Simulation summary

rhombohedral Y2InAlO6 (space group R3, no. 146)
functional: PBE
remark: doubtful: it includes the strain energy of another functional's geometry
energy relative to the composition-weighted average of Y3AlO6 and In3AlO6 in their R3 forms: -16.69 meV/atom